Computed values

Compound & Space group & Functional & Result \\
\hline
Ag$_{5}$PtSr$_{6}$ & Cmmm & r2SCAN & states at Fermi level with spin-orbit coupling 0.70 per eV per atom \\
Hg3SnO2F6 & P-3m1 & r²SCAN+rVV10 & energy above hull 0.0 meV/atom; cohesive energy 3.17 eV/atom; density 6.89 g/cm³; formation energy with spin-orbit coupling -1.765 eV/atom \\
BiY$_{6}$As$_{2}$S$_{3}$ & C2/m & r2SCAN & band centre from the Fermi level (filled shells, As 4s) -11.38 eV; electrons per atom (filled shells, As 4p) 4.0; band centre from the Fermi level (filled shells, As 4p) -3.29 eV; electrons per atom (filled shells, S 3p) 4.7; band centre from the Fermi level (filled shells, S 3p) -5.30 eV \\
Al$_{2}$CuLa$_{2}$ & C2/m & r2SCAN & permittivity at 633 nm (ε1) -3.3; permittivity at 633 nm (ε2) 24 \\